With r²SCAN+rVV10, we obtain for the band of the rock of CH3 bonded to Si (the highest in wavenumber of 3 such; 3 modes per cell) at the reacting site before the step O-SiMe3* + AlCl3 → O-AlCl2* + SiMe3Cl (earlier: SiMe3(NMe2) binds at O-H and loses NMe2 as HNMe2) on SiO2(101) (α-cristobalite, 4.9 single silanols/nm²) (1.6 nm² cell) a share of the assigned vibration in the band of 68 %.